[DFT-r2SCAN] ZnPt3Ca2 (space group R-3m, no. 166): density of states within about 0.4 eV of the Fermi level = 0.348 states/eV per atom
[optB88-vdW] AlAu2Sr (space group R-3m, no. 166): lowest optical phonon at the zone centre (negative if imaginary) = 78.50 cm⁻¹
[DFT-PBEsol] GaPt3 (space group Pm-3m, no. 221), keeping the Pt3Sn lattice: density of states within about 0.2 eV of the Fermi level = 0.739 states/eV per atom, mean Fermi velocity = 3.237 10⁵ m/s
[DFT-PBEsol] Li2MgPbSe4 (space group I-4): bulk modulus = 31 GPa
[optPBE-vdW] PtScMg (space group I4mm, no. 107): volume = 18.9 Å³ per atom
[DFT-r2SCAN] Zn2Ni (space group P-3m1, no. 164): lowest optical phonon at the zone centre (negative if imaginary) = 94.95 cm⁻¹
[DFT-PBEsol] Au3CuY2Mg2 (space group I4mm, no. 107): volume = 19.5 Å³ per atom
[DFT-r2SCAN] NiCoGe2 (space group Pmc21, no. 26): electron-phonon coupling constant λ = 0.260, electrons' mean free path at 300 K = 7.096 nm
[DFT-HSE06] MgSc2O4 (space group R3m, no. 160): calculated band gap = 4.59 eV
[DFT-r2SCAN] ZrNiF6 (space group R-3, no. 148): largest spin moment on one atom = 1.784 μB
[SevenNet-0 (machine-learned potential)] RhSrGe3 (space group I4mm, no. 107): volume = 20.8 Å³ per atom
[DFT-r2SCAN] OsTiTe (space group F-43m, no. 216): shear modulus (Hill average) = 68.31 GPa, Young's modulus (Hill average) = 181.2 GPa, elastic constant C11 = 263.3 GPa, elastic constant C12 = 129.5 GPa, elastic constant C44 = 69.26 GPa